Computed values

Task: estimate the BEEF-vdW result for a magnesium-on-indium substitution (Mg$_{In}$) in intermetallic Hf$_{5}$NbIn$_{2}$ (C2/m, No. 12) (1 in every 8 substituted) (remark: doubtful: it includes the strain energy of another functional's geometry).
Answer: ΔE$_{sub}$ 0.30 eV

Task: estimate the OFR2 result for a gold-on-iridium substitution (Au$_{Ir}$) in magnesium iridium silicide Mg$_{2}$Ir$_{2}$Si (C2/m, No. 12) (1 in every 12 substituted).
Answer: ΔE$_{sub}$ 1.24 eV

Task: estimate the DFT (r2SCAN) result for an oxygen-on-nitrogen substitution (O$_{N}$) in Zr$_{4}$BN$_{2}$ (Cmcm, No. 63) (1 in every 12 substituted).
Answer: ΔE$_{sub}$ -1.68 eV

Q: What does HSE06+D3(BJ) give for a tantalum-on-molybdenum substitution (Ta$_{Mo}$) (next to 4 S and 2 Se) in MoVS$_{3}$Se (P1, No. 1) (1 in every 4 substituted) (remark: doubtful: it includes the strain energy of another functional's geometry)?
A: The ΔE$_{sub}$ is -1.21 eV.

Q: What does DFT (r2SCAN) give for a gallium-on-germanium substitution (Ga$_{Ge}$) in Hf$_{3}$GeO$_{8}$ (I$\bar{4}$2m, No. 121) (1 in every 4 substituted)?
A: The ΔE$_{sub}$ is 1.93 eV.

Q: What does hybrid DFT (HSE06) give for a titanium-on-zirconium substitution (Ti$_{Zr}$) (17-fold site) in Zr$_{5}$CSb$_{3}$ (P6$_{3}$/mcm, No. 193) (1 in every 20 substituted)?
A: The ΔE$_{sub}$ is 0.76 eV.

Task: estimate the rev-vdW-DF2 result for Ge substituting for Te in 1T-HfTe2 (P-3m1) (1 in 18).
Answer: ΔE$_{sub}$ 2.17 eV

Q: What does DFT (r2SCAN) give for Re substituting for Si in akimotoite (MgSiO3) (R-3) (1 in 8) (remark: doubtful)?
A: The ΔE$_{sub}$ is 5.57 eV.

Q: What does r2SCAN+D3(BJ) give for a tin-on-bismuth substitution (Sn$_{Bi}$) (site 2 of 2) in bismuth selenide Bi$_{3}$Se$_{4}$ (R$\bar{3}$m, No. 166) (1 in every 12 substituted)?
A: The ΔE$_{sub}$ is -0.58 eV.

Task: estimate the DFT (r2SCAN) result for a lead-on-aluminum substitution (Pb$_{Al}$) in zirconium aluminum carbide Zr$_{5}$AlC$_{2}$ (P$\bar{6}$m2, No. 187) (1 in every 4 substituted).
Answer: ΔE$_{sub}$ -0.45 eV

Q: What does DFT (PBEsol) give for W substituting for Sc in NiAs-type ScTe (P63/mmc) (1 in 24)?
A: The ΔE$_{sub}$ is 4.45 eV.

Q: What does hybrid DFT (HSE06) give for an arsenic-on-nitrogen substitution (As$_{N}$) (next to 4 Hf) in lanthanum copper hafnium nitride LaCuHf$_{2}$N$_{4}$ (Cmcm, No. 63) (1 in every 16 substituted)?
A: The ΔE$_{sub}$ is 2.52 eV.

Task: estimate the PET-OMat-S (machine-learned potential) result for Ti substituting for Mn in Mn2Pd6Sn (P-1) (1 in 8).
Answer: ΔE$_{sub}$ -1.32 eV

Q: What does MS1 give for an oxygen-on-nitrogen substitution (O$_{N}$) (next to 1 Nb, 3 Ta and 2 V) in tantalum niobium vanadium nitride Ta$_{2}$NbVN$_{4}$ (Pmm2, No. 25) (1 in every 16 substituted) (remark: doubtful: it includes the strain energy of another functional's geometry)?
A: The ΔE$_{sub}$ is -1.11 eV.

Task: estimate the N12 result for Sr substituting for Ba in BaZrAs2O8 (C2/m) (1 in 4) (remark: doubtful: it includes the strain energy of another functional's geometry).
Answer: ΔE$_{sub}$ 0.40 eV

Task: estimate the MS-PBEl result for a manganese-on-silicon substitution (Mn$_{Si}$) in chalcopyrite zinc silicon diphosphide (1 in every 10 substituted) (remark: doubtful: it includes the strain energy of another functional's geometry).
Answer: ΔE$_{sub}$ 1.49 eV

Task: estimate the DFT (PBEsol) result for Ga substituting for Sn (site 4 of 6) in AuCuInSn3 (P3m1) (1 in 18).
Answer: ΔE$_{sub}$ -0.02 eV

Q: What does hybrid DFT (HSE06) give for an iridium-on-copper substitution (Ir$_{Cu}$) in stannite Cu$_{2}$ZnGeTe$_{4}$ (1 in every 8 substituted) (remark: doubtful: it includes the strain energy of another functional's geometry)?
A: The ΔE$_{sub}$ is 2.15 eV.

Q: What does DFT (PBEsol) give for an antimony-on-silicon substitution (Sb$_{Si}$) (site 4 of 8) in GeSi$_{2}$ (Pm, No. 6) (1 in every 16 substituted) (remark: doubtful)?
A: The ΔE$_{sub}$ is 0.83 eV.

Task: estimate the r2SCAN+SOC result for an arsenic-on-sulfur substitution (As$_{S}$) in CdZn$_{3}$S$_{2}$Te$_{2}$ (P$\bar{4}$m2, No. 115) (1 in every 8 substituted).
Answer: ΔE$_{sub}$ 1.98 eV

Q: What does PET-OMat-S (machine-learned potential) give for a germanium-on-silicon substitution (Ge$_{Si}$) (5-fold site) in lanthanum platinum tin silicide La$_{2}$Pt$_{4}$SnSi$_{3}$ (C222, No. 21) (1 in every 9 substituted)?
A: The ΔE$_{sub}$ is 0.28 eV.

Task: estimate the DFT (r2SCAN) result for a bismuth-on-tellurium substitution (Bi$_{Te}$) in NaCl-type tin monotelluride (1 in every 16 substituted) (remark: doubtful).
Answer: ΔE$_{sub}$ 1.11 eV

Q: What does hybrid DFT (HSE06) give for a zinc-on-aluminum substitution (Zn$_{Al}$) (next to 2 Ir and 6 Rh) in intermetallic IrRh$_{5}$Al$_{6}$ (C2/m, No. 12) (1 in every 18 substituted)?
A: The ΔE$_{sub}$ is 0.92 eV.

Q: What does DFT (r2SCAN) give for a strontium-on-yttrium substitution (Sr$_{Y}$) (next to 12 Ni and 4 Y) in intermetallic Y$_{3}$Ni$_{8}$Ag (R3m, No. 160) (1 in every 9 substituted)?
A: The ΔE$_{sub}$ is 1.68 eV.